Simulation summary

formula; system; functional; remark; equilibrium charge state with E_F = E_VBM of Al₀.₂₅Ga₀.₇₅N [e]; q (E_F at Al₀.₂₅Ga₀.₇₅N CBM) [e]
N dangling bond (back-bonded to two Ga and one Al) with added F near the Al₂O₃/Al₀.₂₅Ga₀.₇₅N(0001) interface; N-face Al₀.₂₅Ga₀.₇₅N(0001̄)/Al₂O₃, interface no. 2, 1.3 Å on the Al₀.₂₅Ga₀.₇₅N side; TASK; "one site in one model; shallow levels aren't counted; a lower structure may be missing; the passivant doesn't stay bonded at the defect; the defect moves or rebonds away from this site"; 0.00; -2